First-principles data

Crystal  Space group  Case  Theory  Remark  Result  expt.
I41/amd TiO2 (anatase) as a freestanding (100) slab 8 cation layers thick  -  2×1 supercell (72 Å²), on top and bottom faces alike 2 sets each of 3 O replaced by 2 N  one-shot HSE06 on r²SCAN+rVV10 orbitals and geometries  not checked against measurements  surface energy per unit area (mean of both faces, relative to the crystal and free NH3 and H2O at 0 K) 2.68 J m-2; energy to replace 3 O of the bare film with 2 N, using NH3 and producing H2O (negative if favored) 4.471 eV; ionization energy shift with respect to the bare film (referenced to the bulk band edge, average of both faces) -0.64 eV  -
isolated slab with 4 metal-atom layers built from bulk ferroelectric Pca21 Hf0.5Zr0.5O2 in the (100) orientation  -  c as the polar axis, Hf layers alternating with Zr layers, each surface carrying 2 adsorbed H2O per 26 Å²  r²SCAN on r²SCAN+rVV10 geometries  the same calculation in r2SCAN+rVV10 missed its lab check  surface energy per unit area (mean of both faces, relative to the crystal and free H2O at 0 K) -0.12 J m-2  -
freestanding (100)-oriented cubic fluorite CeO2 (Fm-3m) film 6 cation layers thick  -  double-sided HF adsorption, 3 per side per 29 Å² cell  r²SCAN on r²SCAN+rVV10 geometries  not checked against measurements  surface energy per unit area (mean of both faces, relative to the crystal and free HF at 0 K) -1.22 J m-2; ΔE vs. bulk cubic (Fm-3m) fluorite plus isolated HF at 0 K -375.1 meV per cation; average adsorption energy E_ads per HF molecule, referenced to the clean slab (negative if favourable) -1.775 eV  -
NTi  No. 225  crystal surface cut parallel to the (7 11 9) plane, unreconstructed vicinal of Ti-terminated (111), edge termination second lowest in energy in PBEsol at midpoint chemical potentials, minimum coordination 2 (on Ti), no excess or deficit relative to crystal and terraces  r²SCAN+rVV10 on rescaled PBEsol geometries  not checked against measurements; run without spin, though a magnetic state lies lower  surface energy per unit area (chemical potentials midway between the pure elements' limits) 4.41 J m-2  -
substrate-free film of 2 cation layers cut parallel to (100) from crystalline SnO2 of the α-PbO2 structure type (Pbcn)  -  indexing cell: 4.7 × 5.7 × 5.2 Å, adsorbates: none  r²SCAN on r²SCAN+rVV10 geometries  not checked against measurements  surface energy per unit area (mean of both faces) 1.83 J m-2; energy difference ΔE relative to the bulk tetragonal rutile (P42/mnm) phase 1764.0 meV per cation; E_rel of the parent bulk (ref. bulk rutile, P42/mnm) 50.4 meV per cation; absolute vacuum-level difference between the two surfaces 0.00 eV  -
freestanding ZrO2 membrane with (111) faces and 3 cation layers, derived from the centrosymmetric Pbcn polymorph  -  indexing cell: 5.0 × 5.6 × 5.2 Å, adsorbates: none  LDA on r²SCAN+rVV10 geometries  not checked against measurements; the Pbcn crystal isn't quite a minimum; it may have no barrier to the lower form; only metastable  surface energy per unit area (mean of both faces) 1.60 J m-2; ΔE_tot w.r.t. the bulk P21/c phase 999.4 meV per cation; absolute vacuum-level difference between the two surfaces 0.41 eV  -
substrate-free HfO2 film 5 cation layers thick, cut parallel to the (211) plane of the antipolar Pbca crystal  -  planes indexed in a 10.0 × 5.2 × 5.0 Å lattice, strained by +3% along both in-plane axes, bare surfaces  PBEsol on r²SCAN+rVV10 geometries  not checked against measurements; it may have no barrier to the lower form; only metastable  surface energy per unit area (mean of both faces, relative to the equally strained crystal) 1.38 J m-2; E_rel (ref. bulk m-phase, P21/c, at zero strain) 520.0 meV per cation; absolute vacuum-level difference between the two surfaces 0.63 eV  -
Co(30-32)  No. 194  unreconstructed stepped surface, (10-11) terraces with closely spaced top two planes, PBEsol minimum-energy edge termination with 8-fold coordinated Co as its least coordinated atom  DFT (PBEsol)  not checked against measurements  surface energy per unit area 2.87 J m-2  Co (Fm-3m): mean surface energy = 1.95 J/m² (solid at melting point)
unsupported (11-20)-oriented slab of 8 cation layers from the P-3m1 hexagonal polymorph of La2O3  -  2 adsorbed H2O per face per 41 Å² surface unit cell, indices based on a 3.9 × 3.9 × 6.1 Å unit cell  LDA on r²SCAN+rVV10 geometries  the same calculation in r2SCAN+rVV10 missed its lab check  surface energy per unit area (mean of both faces, relative to the crystal and free H2O at 0 K) -0.14 J m-2; average adsorption energy E_ads per H2O molecule, referenced to the clean slab (negative if favourable) -1.758 eV  -